## Ni6SiTe2 (space group I4mm)
r2SCAN, from the optical spectrum results
ωp,intra: 3.73 eV

## Al4Zn4YP8 (space group P-3m1)
GGA-PBEsol results
direction-averaged CLTE (PBEsol, full QHA, T = 300 K): 6.1 ×10⁻⁶ K⁻¹
fraction of the positive thermal expansion canceled by negative-Grüneisen modes at 300 K (PBEsol): 20 %

## Ti5LiN6 (space group C2/m)
r²SCAN results
formation energy per atom: -1.83 eV/atom

## InTeCl (space group Pnnm)
HSE results
computed minimum direct band gap: 2.58 eV

## NaVF3 (space group Pnma)
derived from harmonic phonons (r2SCAN+U, with PBEsol+U's Born charges) results
volumetric specific heat at 298 K from r2SCAN+U harmonic phonons: 2.94 MJ/(m³·K)

## Mg3Hg (space group P63/mmc)
r²SCAN results
solar absorptance of a flat surface: 19 %
Q_LSP (−ε′/ε″) at 300 nm: 3.59
spectral reflectance at 300 nm: 84 %
visible light transmission (VLT) at 10 nm film thickness: 17 %

## LaIBr2 (space group P21/m)
a learned potential, harmonic, on a structure that the potential relaxed and DFT didn't results
wavenumber of the lowest-lying q = 0 optical phonon computed with an ML potential (negative for an unstable mode): 68 cm-1
ML-potential frequency of the top Gamma-point phonon excluding the LO shift: 155 cm-1
lowest phonon frequency at cell-doubling wavevectors from a machine-learning potential (negative if imaginary): 24 cm-1
wavenumber of the largest imaginary mode from a machine-learned force field (written as negative, 0 if absent): 0 cm-1
phonon ω_max (MLIP): 180 cm-1
mean phonon frequency ⟨ω⟩ (MLIP): 105 cm-1

## Bi2Te3 (space group C2/m)
a symmetry test for polarity (on r2SCAN+D4's structure) results
ideal polarisation reversal field: 0.0 MV/cm

## 3R-AlCuO2
r²SCAN results
computed hydrostatic band-gap deformation potential (∂Eg/∂ ln V): -3.40 eV
pressure coefficient of the energy gap (dE_g/dp): 18.8 meV per GPa
computed derivative of the smallest direct bandgap with respect to ln V: 1.28 eV

## Hf2NiIr4Pt (space group P4/mmm)
r²SCAN results
ρ_calc: 19.06 g/cm³
E_coh: 7.27 eV/atom
N(EF): 0.508 per eV per atom

## KGa2Sn2 (space group I4/mmm)
r2SCAN, from the optical spectrum results
ωp,intra: 5.82 eV

## Ga2Au2ZrHf (space group P-6m2)
phonons alone in r2SCAN, at 300 K results
electron MFP at 300 K from r²SCAN: 17.5 nm

## CuBa2LiP2 (space group Pnma)
r2SCAN, of the electrons alone, at long wavelengths results
n: 3.015
birefringence: 0.173

## Na2Cu2ZrS4 (space group C2/m)
a calculation of effective masses (r2SCAN on HSE06's structure, without spin-orbit coupling) results
average hole effective mass: 0.85 m_e
electron density-of-states effective mass: 0.67 m_e
lightest principal electron mass: 0.31 m_e
heaviest principal electron mass: 2.76 m_e
vertical energy gap from the conduction band edge to the next band up: 1.58 eV
density of states effective mass of holes mdh: 1.61 m_e

## In2Ba3As4 (space group C2/c)
r2SCAN+rVV10 results
net magnetization: 0.00 μ_B/atom

## SnNaAs (space group P63mc)
r2SCAN+rVV10 with independent particles and r2SCAN+rVV10's gap, where absorption reaches 1 per μm results
remark: by direct transitions alone, 1.00 eV above the indirect gap
absorption onset (α = 1 μm⁻¹): 1.49 eV

## Nb6HgIn (space group Pm-3)
GGA-PBEsol results
ρ_calc: 10.04 g/cm³
N(EF): 1.48 per eV per atom

## AlBe2AsSe2 (space group Pmn21), start: r²SCAN
G0W0 from r2SCAN results
minimum direct gap from r²SCAN-based G₀W₀: 2.56 eV
difference between the direct and fundamental band gaps (G0W0 from r2SCAN): 0.00 eV

## L12 Au3Li
r²SCAN results
electron-phonon resistivity at 300 K: 8.2 uOhm cm

## ZnMgCaP2 (space group P3m1)
a calculation of effective masses (r2SCAN on HSE06's structure, without spin-orbit coupling) results
⟨mh*⟩ (r²SCAN): 0.53 m_e
electron density-of-states effective mass: 1.49 m_e
lightest principal electron mass: 0.28 m_e
heaviest principal electron mass: 2.15 m_e
vertical energy gap from the conduction band edge to the next band up: 1.81 eV
density of states effective mass of holes mdh: 1.03 m_e

## LuSF (space group P4/nmm), temperature: 300
r²SCAN results
r2SCAN-BTE phonon thermal conductivity at 300 K, maximised over all directions: 5.07 W m⁻¹ K⁻¹
lattice thermal conductivity along the least conductive direction at 300 K (BTE, r2SCAN): 3.72 W m⁻¹ K⁻¹
highest-to-lowest directional ratio of lattice thermal conductivity κl at 300 K obtained by solving the BTE with r2SCAN force constants: 1.36
Tr(κL)/3 of the isotopically pure material at 300 K (BTE, r2SCAN functional): 4.63 W m⁻¹ K⁻¹
mean relative phonon linewidth at 300 K (r2SCAN): 2.8 %
wave-like tunneling fraction of the lattice thermal conductivity at 300 K from the Boltzmann transport equation with r2SCAN: 5 %

## Ni2SrGe (space group Cmcm)
r²SCAN results
average volume per atom: 19.3 A^3/atom

## BNTe (space group P321)
r²SCAN results
computed Kane energy at the minimum direct band gap: 2.01 eV
computed optical absorption edge minus bandgap: 0.38 eV

## Zr3HfSb2 (space group P-4m2)
GGA-PBEsol results
resistivity of a square wire of width 8 nm at 300 K: 39.2 uOhm cm